| crystal | system | theory | remark | result |
|---|---|---|---|---|
| Ge dangling bond (backed by two Si and one Ge) with added SH near the interface of SiO2 on relaxed Si0.25Ge0.75(001) | 1.4 Å from interface 1 on the Si0.25Ge0.75 side | HSE06 hybrid DFT | one site in one model; the site was built around H, so may be tight; a lower structure may be missing; its depth differs with its charge; not checked against measurements | passivation reaction energy (negative if exothermic) exchanging atoms with orthorhombic S8 and H2 molecules (Fermi level at mid-gap of Si0.25Ge0.75) -0.62 eV; passivation energy ΔE_pass with H2S as precursor and 1/2 H2 as by-product (negative = exothermic), E_F at midgap of Si0.25Ge0.75 -0.19 eV |
| Si dangling bond (backed by two N and one O) with an added SH near the Si2N2O/Si(001) interface | within non-crystalline Si2N2O, 3.4 Å from interface no. 2 | r2SCAN meta-GGA | one site in one model; the site was built around H, so may be tight; a lower structure may be missing; its depth differs with its charge; not checked against measurements | passivation reaction energy (negative if exothermic) exchanging atoms with orthorhombic S8 and H2 molecules (Fermi level at mid-gap of Si) 0.97 eV; reaction energy for passivation by H2S with release of 1/2 H2 (E_F at Si mid-gap, negative = exothermic) 1.25 eV |